Formula, System, Theory, Remark, Result
free pair of neutral oxygen and molybdenum atoms, "lowest electronic state found, classical scattering by the repulsive part of the potential, by centre-of-mass energy", scalar-relativistic ωB97M-V, not checked against measurements, σm at 100 eV 2.48 Å²; σm at 300 eV 1.57 Å²; σm at 1000 eV 0.797 Å²; σm at 3000 eV 0.359 Å²
free pair of neutral indium and thallium atoms, "lowest electronic state found, classical scattering by the repulsive part of the potential, by centre-of-mass energy", scalar-relativistic r2SCAN, not checked against measurements, σm at 100 eV 5.87 Å²; σm at 300 eV 3.89 Å²; σm at 1000 eV 2.23 Å²; σm at 3000 eV 1.25 Å²
an isolated pair of neutral Sb and Hf atoms, "lowest electronic state found, classical scattering by the repulsive part of the potential, by centre-of-mass energy", scalar-relativistic Hartree-Fock, not checked against measurements, σm at 100 eV 5.75 Å²; σm at 300 eV 3.64 Å²; σm at 1000 eV 2.06 Å²; σm at 3000 eV 1.16 Å²
an isolated pair of neutral Ni and Pd atoms, "lowest electronic state found, classical scattering by the repulsive part of the potential, by centre-of-mass energy", scalar-relativistic r2SCAN, not checked against measurements, σm at 100 eV 3.96 Å²; σm at 300 eV 2.51 Å²; σm at 1000 eV 1.40 Å²; σm at 3000 eV 0.768 Å²
free pair of neutral boron and selenium atoms, "lowest electronic state found, classical scattering by the repulsive part of the potential, by centre-of-mass energy", scalar-relativistic r2SCAN, not checked against measurements, σm at 100 eV 2.23 Å²; σm at 300 eV 1.19 Å²; σm at 1000 eV 0.533 Å²; σm at 3000 eV 0.213 Å²
free pair of neutral rubidium and antimony atoms, "lowest electronic state found, classical scattering by the repulsive part of the potential, by centre-of-mass energy", scalar-relativistic PBE0, not checked against measurements, σm at 100 eV 5.47 Å²; σm at 300 eV 3.34 Å²; σm at 1000 eV 1.83 Å²; σm at 3000 eV 0.961 Å²
free pair of neutral sodium and platinum atoms, "lowest electronic state found, classical scattering by the repulsive part of the potential, by centre-of-mass energy", scalar-relativistic CCSD(T), not checked against measurements, σm at 100 eV 3.66 Å²
free pair of neutral cesium and osmium atoms, "lowest electronic state found, classical scattering by the repulsive part of the potential, by centre-of-mass energy", scalar-relativistic CCSD(T), "not checked against measurements; less sure, as one determinant describes the pair poorly", σm at 300 eV 3.84 Å²; σm at 1000 eV 2.23 Å²; σm at 3000 eV 1.25 Å²
free pair of neutral helium and neon atoms, "lowest electronic state found, classical scattering by the repulsive part of the potential, by centre-of-mass energy", scalar-relativistic PBE0, the same calculation in r2SCAN missed its lab check on noble gases' repulsion below 80 eV, σm at 100 eV 0.799 Å²; σm at 300 eV 0.311 Å²; σm at 1000 eV 0.101 Å²; σm at 3000 eV 0.0279 Å²
free pair of neutral selenium and yttrium atoms, "lowest electronic state found, classical scattering by the repulsive part of the potential, by centre-of-mass energy", scalar-relativistic r2SCAN, not checked against measurements, σm at 100 eV 4.70 Å²; σm at 300 eV 2.85 Å²; σm at 1000 eV 1.50 Å²; σm at 3000 eV 0.794 Å²
free pair of neutral carbon and tungsten atoms, "lowest electronic state found, classical scattering by the repulsive part of the potential, by centre-of-mass energy", scalar-relativistic r2SCAN, not checked against measurements, σm at 100 eV 2.57 Å²; σm at 300 eV 1.57 Å²; σm at 1000 eV 0.787 Å²; σm at 3000 eV 0.369 Å²
free pair of neutral technetium and iodine atoms, "lowest electronic state found, classical scattering by the repulsive part of the potential, by centre-of-mass energy", scalar-relativistic LDA, not checked against measurements, σm at 100 eV 5.45 Å²; σm at 300 eV 3.51 Å²; σm at 1000 eV 1.94 Å²; σm at 3000 eV 1.05 Å²
an isolated pair of neutral Rb and Cs atoms, "lowest electronic state found, classical scattering by the repulsive part of the potential, by centre-of-mass energy", scalar-relativistic ωB97M-V, not checked against measurements, σm at 100 eV 6.25 Å²; σm at 300 eV 3.65 Å²; σm at 1000 eV 1.90 Å²; σm at 3000 eV 0.996 Å²
free pair of neutral strontium and cesium atoms, "lowest electronic state found, classical scattering by the repulsive part of the potential, by centre-of-mass energy", scalar-relativistic MP2, not checked against measurements, σm at 100 eV 6.23 Å²; σm at 300 eV 3.68 Å²; σm at 1000 eV 1.92 Å²
free pair of neutral titanium and cadmium atoms, "lowest electronic state found, classical scattering by the repulsive part of the potential, by centre-of-mass energy", scalar-relativistic ωB97M-V, not checked against measurements, σm at 100 eV 4.30 Å²; σm at 300 eV 2.58 Å²; σm at 1000 eV 1.40 Å²; σm at 3000 eV 0.718 Å²
free pair of neutral chromium and bromine atoms, "lowest electronic state found, classical scattering by the repulsive part of the potential, by centre-of-mass energy", scalar-relativistic CCSD(T), "not checked against measurements; less sure, as one determinant describes the pair poorly", σm at 100 eV 3.93 Å²; σm at 300 eV 2.40 Å²; σm at 1000 eV 1.24 Å²